DFT results

crystal, symmetry, system, expt., theory, result
CeZrNi4, "F-43m, no. 216", -, -, GGA-PBEsol, a-axis lattice constant 6.973 Å; mass density 9.130 g/cm3; mean distance to the closest neighbouring atom 2.602 Å; shortest Zr nearest-neighbour distance 2.890 Å; largest Zr–ligand distance in the first coordination shell 3.020 Å
Sn5C4Ge, R3m, -1.5% biaxial strain in the (0001) plane, -, rev-vdW-DF2, a-axis lattice constant 3.615 Å; unit-cell parameter c 47.87 Å; mass density 6.566 g/cm3; mean distance to the closest neighbouring atom 2.244 Å; shortest Ge nearest-neighbour distance 2.594 Å; largest Ge–ligand distance in the first coordination shell 2.706 Å
WMo2, "Fmmm, no. 69", -, -, GGA-PBEsol, a-axis lattice constant 3.141 Å; b 4.444 Å; unit-cell parameter c 13.31 Å; mass density 13.43 g/cm3; mean distance to the closest neighbouring atom 2.715 Å; shortest W nearest-neighbour distance 2.721 Å
RbLiTa2O6, "Pmm2, no. 25", uniaxial strain ε = +2% along [100], -, GGA-PBEsol, a-axis lattice constant 4.071 Å; b 7.954 Å; unit-cell parameter c 3.989 Å; mass density 7.077 g/cm3; mean distance to the closest neighbouring atom 2.030 Å; shortest Li nearest-neighbour distance 1.979 Å
TiNiAl2, "I4/mmm, no. 139", uniaxial strain ε = +1.5% along [001], -, GGA-PBE, a-axis lattice constant 4.287 Å; unit-cell parameter c 6.182 Å; mass density 4.692 g/cm3; mean distance to the closest neighbouring atom 2.643 Å; shortest Ti nearest-neighbour distance 2.643 Å; largest Ti–ligand distance in the first coordination shell 2.643 Å
Bi2RuFeO6, "C2/m, no. 12", at a pressure of 3 GPa, -, r2SCAN meta-GGA, a-axis lattice constant 5.852 Å; b 5.406 Å; unit-cell parameter c 7.857 Å; mass density 8.965 g/cm3; mean distance to the closest neighbouring atom 2.021 Å; shortest Fe nearest-neighbour distance 1.960 Å
YSc2N3, "Cmcm, no. 63", uniaxial strain ε = -1.5% along [010], -, GGA-PBE, a-axis lattice constant 11.62 Å; b 6.497 Å; unit-cell parameter c 4.683 Å; mass density 4.151 g/cm3; mean distance to the closest neighbouring atom 2.158 Å; shortest N nearest-neighbour distance 2.114 Å
MgZn3O4, "P3m1, no. 156", under biaxial strain of -1.5% in the (0001) plane, -, GGA-PBE, a-axis lattice constant 3.243 Å; unit-cell parameter c 21.34 Å; mass density 4.861 g/cm3; mean distance to the closest neighbouring atom 1.987 Å; shortest O nearest-neighbour distance 1.970 Å; largest O–ligand distance in the first coordination shell 2.006 Å
FeTaO4, "P2_1/c, no. 14", uniaxial strain ε = +2.4% along [100], -, GGA-PBE, a-axis lattice constant 5.755 Å; b 4.693 Å; unit-cell parameter c 5.658 Å; mass density 7.248 g/cm3; mean distance to the closest neighbouring atom 1.996 Å; shortest Fe nearest-neighbour distance 2.023 Å
KPb2PF2, "P-6m2, no. 187", at a pressure of 2 GPa, -, GGA-PBEsol, a-axis lattice constant 3.801 Å; unit-cell parameter c 10.10 Å; mass density 6.869 g/cm3; mean distance to the closest neighbouring atom 2.750 Å
K2PdCl4, "P4/mmm, no. 123", -, "a = 7.04, c = 4.1 Å (tetragonal), density = 2.67 g/cm³ (flotation)", r2SCAN meta-GGA, a-axis lattice constant 7.061 Å; unit-cell parameter c 4.080 Å; mass density 2.664 g/cm3; mean distance to the closest neighbouring atom 2.578 Å; shortest K nearest-neighbour distance 3.229 Å; largest K–ligand distance in the first coordination shell 3.229 Å
LaZn2, "P6/mmm, no. 191", at a pressure of 4 GPa, -, GGA-PBEsol, a-axis lattice constant 4.556 Å; unit-cell parameter c 3.365 Å; mass density 7.401 g/cm3; mean distance to the closest neighbouring atom 2.795 Å; shortest Zn nearest-neighbour distance 2.631 Å; largest Zn–ligand distance in the first coordination shell 2.631 Å